Computed values

the (10-11) 9R copper surface (10.8 Å film) was studied in PBEsol, where its density of states within about 0.2 eV of the Fermi energy equals 0.302 states/eV per atom.
the (100) Zr2PtGe2 surface (space group P4/mbm) (6.5 Å film) was studied in r²SCAN+SOC, where its electron affinity equals 3.5 eV.
the (010) BaCaSi surface (space group Pnma) (5.0 Å film) was studied in HSE06, where its ionisation energy equals 2.3 eV.
Within r²SCAN+SOC, TaRh3 (space group R-3m) is found to have a calculated electronic band gap of 0.0 eV.
The point defect Au_Ag in YAg2Al (space group Fm-3m) (1 in 32) was studied in r²SCAN (remark: doubtful: the k-mesh, or the interpolation on it, may be too coarse), where its density of states within about 0.4 eV of the Fermi energy equals 0.436 states/eV per atom.
Within PBEsol+DMFT, the neutral point defect V_Pt (next to 2 Pt, 8 Si and 4 W) in TiWPt2Si4 (space group P4/mmm) (32-atom cell) is found to have a largest long-lived d-shell local moment in the paramagnetic state of 0.206 Bohr magnetons and a maximum instantaneous local moment of a d shell of 1.642 Bohr magnetons.
Cr4Fe8Al3Ga (space group P-43m) was studied in MACE-MPA-0 (machine-learned potential), where its heat of formation equals 0.0 eV per atom.
Within PBEsol, the (110) Ta2Ru3 surface (space group I4/mmm) (4.5 Å film) (remark: doubtful) is found to have a density of states within about 0.2 eV of the Fermi energy of 0.851 states/eV per atom.
Within HSE06, the (010) Pb4SnSe2Te3 surface (space group Cm) (4.4 Å film) is found to have an electron affinity of 3.3 eV.
The point defect Hf_Ta in potassium metatantalate (space group C2/m) (1 in 6) was studied in r²SCAN, where its net magnetic moment of the simulation cell (spin only) equals 1 Bohr magnetons and its largest local magnetic moment (spin contribution) equals 0.503 Bohr magnetons.
Hf substituting for Zr (14-fold site) in Zr3AlN (space group Cmcm) (1 in 18) was studied in PBEsol, where its density of states within about 0.4 eV of the Fermi energy equals 0.607 states/eV per atom.
The neutral point defect V_Cd (next to 2 S and 2 Se) in ordered CdS0.25Se0.75 (space group Amm2) (32-atom cell, from the pure elements) was studied in optPBE-vdW (remark: doubtful: it includes the strain energy of another functional's geometry), where its defect formation energy equals 3.2 eV.
V4MoPt5 (space group P4/mmm) was studied in HSEsol, where its density of states within about 0.2 eV of the Fermi energy equals 0.474 states/eV per atom.
Within LDA, the (010) surface of Sc2S3 (space group Fddd) (5.1 Å film) (remark: doubtful: it includes the strain energy of another functional's geometry) is found to have an E_surf of 0.7 J m⁻².
the (100) ScMn2Al5 surface (space group I4/mmm) (9.8 Å film) was studied in PET-OMat-S (machine-learned potential), where its E_surf equals 1.6 J m⁻².
The point defect Sb_Bi in NiBiTe (space group P3m1) (1 in 9) was studied in HSE06, where its density of states within about 0.4 eV of the Fermi energy equals 0.328 states/eV per atom.
Sr substituting for La in LaAg4Zn (space group F-43m) (1 in 4) was studied in r²SCAN, where its density of states within about 0.4 eV of the Fermi energy equals 0.449 states/eV per atom.
Cd5Hg3O8 (space group P1) was studied in SevenNet-l3i5+D3(BJ) (machine-learned potential), where its heat of formation equals -0.8 eV per atom.
Within r²SCAN+rVV10, the point defect N_O (next to 6 Ba) in Ba3NiO4 (space group R-3c) (1 in 16) (remark: doubtful: it includes the strain energy of another functional's geometry) is found to have a ΔE_sub of 5.4 eV.
Within HSE06, the (010) AgCuAu2Sn2 surface (space group Cmme) (13.3 Å film) is found to have a calculated electronic band gap of 0.0 eV.
ordered Cd0.125Hg0.5Zn0.375Te (space group Cmm2) was studied in r²SCAN+D3(BJ), where its calculated widest gap in the density of states around EF equals 0.409 eV and its calculated energy of the lowest unoccupied state relative to the highest occupied state equals 0.409 eV.
Within r²SCAN, BaCuTeO6 (space group P312) is found to have a length of lattice vector a of 5.140 angstrom, a unit-cell parameter c of 5.784 angstrom, a density ρ of 5.327 g/cc, a mean NN distance of 2.010 angstrom and a minimum nearest-neighbour distance of 1.923 angstrom.
FeCo3Al2 (space group P4/mmm) was studied in AM05 (remark: doubtful: the average over energy may be far from the value at the Fermi level itself, and can even change the other way), where its density of states within about 0.4 eV of the Fermi energy equals 0.534 states/eV per atom and its spin polarisation near the Fermi level equals -15.11 %.
Within vdW-DF3-opt2, the point defect As_Se (site 1 of 2) in ordered ZnS0.2Se0.4Te0.4 (space group Cm) (1 in 6) (remark: doubtful: it includes the strain energy of another functional's geometry) is found to have a ΔE_sub of 1.7 eV.